First-principles data

* In2O3 in the amorphous state, In atom (bonded to 5 O; 3.94 Å from the defect) at an O vacancy holding two H (charge 0; as two H on metals; the missing O was bonded to 4 In; nearest metals In at 2.1 Å, In at 2.2 Å, In at 2.4 Å, In at 2.9 Å and In at 3.9 Å): HSE06 on r2SCAN geometries (remark: such values missed their lab check, which had only other elements; a learned potential made the glass; the sign means little, as η is near 1) ¹¹⁵In nuclear quadrupole coupling constant (C_Q) -172 MHz
* amorphous In-Ga-Zn oxide (In:Ga:Zn = 1:4:1), In atom (bonded to 5 O; 3.07 Å from the defect) at interstitial H (charge +1; as a hydroxyl; nearest metals Ga at 2.4 Å, Ga at 2.4 Å, Ga at 2.7 Å, In at 3.1 Å and Ga at 3.1 Å): LAK on r2SCAN geometries (remark: such values missed their lab check, which had only other elements; a learned potential made the glass) ¹¹⁵In nuclear quadrupole coupling constant (C_Q) 149 MHz
* amorphous oxide of In and Zn in the atomic ratio 1:1, In atom (bonded to 5 O; 3.92 Å from the defect) at an O vacancy with one H 2.2 Å away (charge -1; as H on metal; the missing O was bonded to 2 In and 1 Zn; the metals nearest to the vacant site are In at 1.6 Å, In at 1.8 Å, Zn at 2.3 Å, In at 3.2 Å and In at 3.3 Å): r2SCAN (remark: such values missed their lab check, which had only other elements; a learned potential made the glass; the structure isn't a minimum in HSE06; it may ionize in a larger cell; metals trap two of the electrons, and in HSE06 such forms are almost never as stable as charge +1) ¹¹⁵In nuclear quadrupole coupling constant (C_Q) -201 MHz, ηQ 0.16
* amorphous oxide of In and Zn in the atomic ratio 5:1, In atom (bonded to 6 O; 3.82 Å from the defect) (the higher in coupling of 2 such) at an O vacancy (charge 0; the missing O was bonded to 3 In; nearest metals In at 2.3 Å, In at 2.3 Å, In at 2.4 Å, In at 2.8 Å and In at 3.2 Å): LAK on r2SCAN geometries (remark: such values missed their lab check, which had only other elements; a learned potential made the glass; the sign means little, as η is near 1) ¹¹⁵In nuclear quadrupole coupling constant (C_Q) -167 MHz
* amorphous phase of In-Ga-Zn-O with 3:1:1 cation stoichiometry, In atom (bonded to 6 O; 3.17 Å from the defect) at interstitial H (charge +1; as a hydroxyl; nearest metals Zn at 2.4 Å, Zn at 2.4 Å, In at 2.7 Å, In at 2.9 Å and Ga at 3.0 Å): LAK on r2SCAN geometries (remark: such values missed their lab check, which had only other elements; a learned potential made the glass; the sign means little, as η is near 1) ¹¹⁵In nuclear quadrupole coupling constant (C_Q) -101 MHz
* amorphous oxide of In and Zn in the atomic ratio 2:1, In atom (bonded to 5 O at 2.08 to 2.33 Å), quenched structure 4, no defects: HSE06 on r2SCAN geometries (remark: such values missed their lab check, which had only other elements; a learned potential made the glass; the sign means little, as η is near 1) ¹¹⁵In nuclear quadrupole coupling constant (C_Q) 153 MHz
* amorphous oxide of In and Ga in the atomic ratio 3:1, In atom (bonded to 6 O at 2.11 to 2.34 Å), quenched structure 8, no defects: r2SCAN (remark: such values missed their lab check, which had only other elements; a learned potential made the glass) ¹¹⁵In nuclear quadrupole coupling constant (C_Q) 188 MHz, ηQ 0.29
* InGaZnO4 in the amorphous state, In atom (bonded to 6 O; 3.56 Å from the defect) at interstitial H (charge +1; as a hydroxyl; nearest metals Ga at 2.6 Å, In at 2.7 Å, In at 2.7 Å, Ga at 3.0 Å and Zn at 3.4 Å): HSE06 on r2SCAN geometries (remark: such values missed their lab check, which had only other elements; a learned potential made the glass; includes a lasting rearrangement of the glass) ¹¹⁵In nuclear quadrupole coupling constant (C_Q) 86 MHz
* amorphous phase of In-Ga-Zn-O with 1:1:2 cation stoichiometry, In atom (bonded to 4 O; to 5 O without the defect; 2.28 Å from the defect) at an O vacancy (charge +2; the missing O was bonded to 2 In and 1 Ga; nearest metals In at 2.3 Å, In at 2.3 Å, Ga at 3.2 Å, Ga at 3.3 Å and Ga at 3.3 Å): LAK on r2SCAN geometries (remark: such values missed their lab check, which had only other elements; a learned potential made the glass; includes a lasting rearrangement of the glass) ¹¹⁵In nuclear quadrupole coupling constant (C_Q) -233 MHz
* amorphous oxide of In and Ga in the atomic ratio 2:1, In atom (bonded to 5 O; 3.31 Å from the defect) at an O vacancy (charge 0; the missing O was bonded to 2 In and 1 Ga; nearest metals In at 1.6 Å, Ga at 1.7 Å, In at 2.6 Å, In at 3.3 Å and In at 3.6 Å): HSE06 on r2SCAN geometries (remark: such values missed their lab check, which had only other elements; a learned potential made the glass) ¹¹⁵In nuclear quadrupole coupling constant (C_Q) 153 MHz
* amorphous In-Zn oxide (In:Zn = 1:5), In atom (bonded to 5 O; 2.91 Å from the defect) at interstitial H (charge +1; as a hydroxyl; nearest metals Zn at 2.3 Å, Zn at 2.4 Å, In at 2.5 Å, In at 2.7 Å and Zn at 2.9 Å): LAK on r2SCAN geometries (remark: such values missed their lab check, which had only other elements; a learned potential made the glass) ¹¹⁵In nuclear quadrupole coupling constant (C_Q) 279 MHz
* amorphous oxide of In and Ga in the atomic ratio 1:2, In atom (bonded to 5 O at 2.01 to 2.56 Å), quenched structure 5, no defects: r2SCAN (remark: such values missed their lab check, which had only other elements; a learned potential made the glass) ¹¹⁵In nuclear quadrupole coupling constant (C_Q) 390 MHz, ηQ 0.41
* amorphous In-Ga-Zn oxide (In:Ga:Zn = 1:2:1), In atom (bonded to 5 O; to 6 O without the defect; 2.41 Å from the defect) at an O vacancy (charge 0; the missing O was bonded to 2 In and 1 Ga; nearest metals Zn at 1.5 Å, Ga at 1.8 Å, In at 2.2 Å, In at 2.4 Å and In at 3.7 Å): r2SCAN (remark: such values missed their lab check, which had only other elements; a learned potential made the glass) ¹¹⁵In nuclear quadrupole coupling constant (C_Q) -55 MHz, ηQ 0.84
* amorphous oxide of In and Zn in the atomic ratio 1:2, In atom (with a share of the trapped electrons; neighbours O at 2.14, 2.20, 2.22, 2.30 and 2.53 Å; nearest metal In at 2.93 Å; 2.17 Å from the defect) at an O vacancy holding one H (charge -1; as H on metal; the missing O was bonded to 2 In and 2 Zn; nearest metals In at 1.9 Å, Zn at 2.1 Å, Zn at 2.1 Å, In at 2.2 Å and Zn at 3.5 Å): HSE06 on r2SCAN geometries (remark: such values missed their lab check, which had only other elements; a learned potential made the glass; it may ionize in a larger cell; metals trap two of the electrons, and in HSE06 such forms are almost never as stable as charge +1) ¹¹⁵In nuclear quadrupole coupling constant (C_Q) 280 MHz, ηQ 0.32
* amorphous phase of In-Ga-Zn-O with 3:2:1 cation stoichiometry, In atom (with a share of the trapped electrons; neighbours O at 2.13, 2.13 and 2.18 Å; nearest metal Zn at 3.04 Å; 1.7 Å from the defect) at an O vacancy (charge 0; the missing O was bonded to 2 In, 1 Ga and 1 Zn; nearest metals In at 1.7 Å, Ga at 1.8 Å, Zn at 2.2 Å, In at 2.4 Å and In at 3.4 Å): LAK on r2SCAN geometries (remark: such values missed their lab check, which had only other elements; a learned potential made the glass) ¹¹⁵In nuclear quadrupole coupling constant (C_Q) 388 MHz, ηQ 0.15
* amorphous In-Ga-Zn oxide (In:Ga:Zn = 4:1:1), In atom (with a share of the trapped electrons; neighbours O at 2.10, 2.19, 2.21, 2.34 and 2.50 Å; nearest metal In at 2.74 Å; 2.72 Å from the defect) at interstitial H (charge -1; as a hydroxyl; nearest metals In at 2.6 Å, In at 2.7 Å, In at 2.7 Å, In at 3.0 Å and In at 3.1 Å): r2SCAN (remark: such values missed their lab check, which had only other elements; a learned potential made the glass; it may ionize in a larger cell; metals trap two of the electrons, and in HSE06 such forms are almost never as stable as charge +1; the sign means little, as η is near 1) ¹¹⁵In nuclear quadrupole coupling constant (C_Q) 315 MHz, ηQ 0.91
* amorphous phase of In-Ga-Zn-O with 2:3:1 cation stoichiometry, In atom (bonded to 5 O; 3.39 Å from the defect) at interstitial H (charge +1; as a hydroxyl; nearest metals Ga at 2.4 Å, Ga at 2.5 Å, In at 2.7 Å, Ga at 2.9 Å and Ga at 3.0 Å): LAK on r2SCAN geometries (remark: such values missed their lab check, which had only other elements; a learned potential made the glass) ¹¹⁵In nuclear quadrupole coupling constant (C_Q) -48 MHz
* amorphous phase of In-Ga-Zn-O with 2:1:3 cation stoichiometry, In atom (bonded to 6 O at 2.08 to 2.35 Å), quenched structure 4, no defects: HSE06 on r2SCAN geometries (remark: such values missed their lab check, which had only other elements; a learned potential made the glass) ¹¹⁵In nuclear quadrupole coupling constant (C_Q) 293 MHz
* amorphous phase of In-Ga-Zn-O with 2:1:2 cation stoichiometry, In atom (bonded to 6 O; to 7 O without the defect; 3.44 Å from the defect) at interstitial H (charge -1; as H on metal; nearest metals In at 1.8 Å, In at 2.2 Å, Ga at 2.7 Å, Zn at 2.8 Å and Ga at 2.9 Å): r2SCAN (remark: such values missed their lab check, which had only other elements; a learned potential made the glass; usually not the lowest form at this charge; the sign means little, as η is near 1) ¹¹⁵In nuclear quadrupole coupling constant (C_Q) -96 MHz, ηQ 0.99
* amorphous oxide of In and Zn in the atomic ratio 1:3, In atom (bonded to 5 O at 2.06 to 2.25 Å), quenched structure 7, no defects: HSE06 on r2SCAN geometries (remark: such values missed their lab check, which had only other elements; a learned potential made the glass; the sign means little, as η is near 1) ¹¹⁵In nuclear quadrupole coupling constant (C_Q) -111 MHz
* amorphous oxide of In and Ga in the atomic ratio 1:1, In atom (neighbours O at 2.09, 2.14, 2.19, 2.26, 2.34 and 2.52 Å; nearest metal In at 3.13 Å; 2.22 Å from the defect) at an O vacancy (charge +2; the missing O was bonded to 4 In; nearest metals In at 2.1 Å, In at 2.2 Å, In at 2.2 Å, In at 2.2 Å and Ga at 3.4 Å): HSE06 on r2SCAN geometries (remark: such values missed their lab check, which had only other elements; a learned potential made the glass) ¹¹⁵In nuclear quadrupole coupling constant (C_Q) 242 MHz, ηQ 0.73
* amorphous oxide of In and Ga in the atomic ratio 1:5, In atom (bonded to 6 O; 3.89 Å from the defect) at an O vacancy (charge 0; the missing O was bonded to 1 In and 2 Ga; nearest metals Ga at 1.5 Å, Ga at 1.7 Å, In at 2.2 Å, Ga at 3.5 Å and Ga at 3.6 Å): LAK on r2SCAN geometries (remark: such values missed their lab check, which had only other elements; a learned potential made the glass) ¹¹⁵In nuclear quadrupole coupling constant (C_Q) 251 MHz
* amorphous phase of In-Ga-Zn-O with 5:1:6 cation stoichiometry, In atom (bonded to 5 O; 3.46 Å from the defect) at interstitial H (charge -1; as H on metal; nearest metals Zn at 1.6 Å, In at 2.0 Å, Zn at 2.4 Å, Zn at 2.6 Å and Zn at 3.2 Å): r2SCAN (remark: such values missed their lab check, which had only other elements; a learned potential made the glass; usually not the lowest form at this charge; includes a lasting rearrangement of the glass; the sign means little, as η is near 1) ¹¹⁵In nuclear quadrupole coupling constant (C_Q) -150 MHz, ηQ 0.96
* amorphous phase of In-Ga-Zn-O with 4:2:3 cation stoichiometry, In atom (bonded to 5 O; 3.99 Å from the defect) (the lower in coupling of 2 such) at an O vacancy with one H 2.2 Å away (charge -1; as H on metal; the missing O was bonded to 1 In, 1 Ga and 2 Zn; the metals nearest to the vacant site are Zn at 1.4 Å, Ga at 1.5 Å, Zn at 2.0 Å, In at 2.4 Å and Zn at 3.4 Å): r2SCAN (remark: such values missed their lab check, which had only other elements; a learned potential made the glass; it may ionize in a larger cell; metals trap two of the electrons, and in HSE06 such forms are almost never as stable as charge +1) ¹¹⁵In nuclear quadrupole coupling constant (C_Q) -167 MHz, ηQ 0.61